Compound; Symmetry; Theory; States at Fermi level [per eV per atom]
Hf3SnC2Sb; R3m, #160; r2SCAN; 0.327
Ti14W4B4C17; R-3m, #166; r2SCAN; 0.12
Ta2B; I4/mcm; r2SCAN; 0.438
Ti47VBeGe47; Pm, #6; r2SCAN; 0.244
Co7Te3O20; P2/m; r2SCAN+U; 0.037
ScIn2O2; R-3m, #166; r2SCAN; 0.15
IrPd2Al2Pb; I4/mmm, #139; r2SCAN; 0.25
Ta3Co2Au2; I4/mmm, #139; r2SCAN; 0.529